First-principles data

We ran DFT-PBE on a (100)-oriented surface of Ga-Al compound GaAl<sub>2</sub> [C2/m] (21.0 Å thick film) (remark: doubtful) and found that its density of states within about 0.2 eV of the Fermi level is 0.386 states/eV per atom.
We ran DFT-PBE on a (10-10)-oriented surface of Ta-Al compound TaAl [R-3m] (5.1 Å thick film) and found that its density of states within about 0.2 eV of the Fermi level is 0.837 states/eV per atom.
We ran revPBE on rutile VO<sub>2</sub>(100) [P4<sub>2</sub>/mnm] (9.1 Å thick film) and found that its density of states within about 0.2 eV of the Fermi level is 0.661 states/eV per atom.
When CsCl-type NiAl(110) (10.1 Å thick film) is calculated with DFT-PBE, the density of states within about 0.2 eV of the Fermi level is 0.496 states/eV per atom.
When the (100) surface of Ag [C2/m] (7.3 Å film) is calculated with DFT-PBEsol, the density of states within about 0.2 eV of the Fermi level is 0.325 states/eV per atom.
We ran DFT-r2SCAN on a (110) film of BaMg<sub>2</sub>N<sub>2</sub> (barium magnesium nitride) (with a thickness of about 11 Å, orientation given in the ordered crystal's own axes) and found that its density of states within about 0.2 eV of the Fermi level is 0.061 states/eV per atom.
When orthorhombic Cu<sub>2</sub>GeSe<sub>3</sub>(100) (8.1 Å thick film) is calculated with PBE+D3(BJ) (remark: doubtful), the density of states within about 0.2 eV of the Fermi level is 0.144 states/eV per atom.
When a (11-20)-oriented surface of CoNiAs<sub>2</sub> (cobalt nickel arsenide) [P-3m1] (7.2 Å thick film) is calculated with DFT-PBE, the density of states within about 0.2 eV of the Fermi level is 0.613 states/eV per atom.
When Ta [Im-3m] is calculated with DFT-r2SCAN, the density of states within about 0.2 eV of the Fermi level is 1.225 states/eV per atom and the mean Fermi velocity is 6.350 10⁵ m/s.
When the (11-20) surface of SrCu2Ga [R-3m] (6.4 Å film) is calculated with DFT-r2SCAN, the density of states within about 0.2 eV of the Fermi level is 0.633 states/eV per atom.
We ran DFT-PBEsol on a sheet of NbSTe [R3m] (1-layer) and found that its density of states within about 0.2 eV of the Fermi level is 1.125 states/eV per atom.
We ran DFT-PBEsol on a (010)-oriented surface of Ta-W compound TaW [Cmmm] (9.1 Å thick film) and found that its density of states within about 0.2 eV of the Fermi level is 0.773 states/eV per atom.
We ran DFT (LDA) on bcc Nb(111) (8.6 Å thick film) and found that its density of states within about 0.2 eV of the Fermi level is 1.272 states/eV per atom.
We ran DFT-PBE on a (001)-oriented surface of TiRuGe (titanium ruthenium germanide) [P4/nmm] (18.2 Å thick film) and found that its density of states within about 0.2 eV of the Fermi level is 0.445 states/eV per atom.
We ran DFT-PBEsol on the (110) facet of BaMnAu₂ intermetallic [P4/mmm] (d_slab = 9.7 Å) and found that its density of states within about 0.2 eV of the Fermi level is 0.673 states/eV per atom, its spin polarisation near the Fermi level is -33.36 % and its largest spin moment on one atom is 4.054 μB.
When a (110)-oriented surface of HfTiSi<sub>4</sub> (hafnium titanium silicide) [F222] (8.5 Å thick film) is calculated with DFT (LDA), the density of states within about 0.2 eV of the Fermi level is 0.631 states/eV per atom.
When Si<sub>3</sub>C<sub>2</sub>Ge [Imm2] is calculated with DFT-PBEsol, the density of states within about 0.2 eV of the Fermi level is 0.133 states/eV per atom.
When B2 ScRu(110) [Pm-3m] (6.8 Å thick film) is calculated with DFT-PBE, the density of states within about 0.2 eV of the Fermi level is 1.216 states/eV per atom.
When a (001) film of In (about 12 Å thick, with Ag for the outermost In) is calculated with DFT-PBE (remark: doubtful), the density of states within about 0.2 eV of the Fermi level is 0.315 states/eV per atom.
We ran DFT (LDA) on the (100) surface of β-Sn [I41/amd] (11.7 Å film) and found that its density of states within about 0.2 eV of the Fermi level is 0.515 states/eV per atom.
We ran DFT-PBEsol on a (110)-oriented surface of ScVGe<sub>4</sub> (scandium vanadium germanide) [F222] (6.5 Å thick film) and found that its density of states within about 0.2 eV of the Fermi level is 0.589 states/eV per atom.
When a sheet of 1T-TiSe<sub>2</sub> (5 monolayers) is calculated with DFT-PBEsol, the density of states within about 0.2 eV of the Fermi level is 0.324 states/eV per atom.
When the (11-20) surface of MoRu [P-6m2] (5.5 Å film) is calculated with DFT-PBE, the density of states within about 0.2 eV of the Fermi level is 1.143 states/eV per atom.
We ran DFT-PBEsol on Pd<sub>2</sub>GeSi(100) [Pmn2<sub>1</sub>] (3.5 Å thick film) and found that its density of states within about 0.2 eV of the Fermi level is 0.415 states/eV per atom.